ReWMo2P4I4 (#6) / optB88-vdW (remark: doubtful: the cell and its end members may not have kept one structure) / energy of mixing ΔE_mix (reference states: WMoP2I2 and ReMoP2I2, both in space group Pmc21): -0.268 meV per atom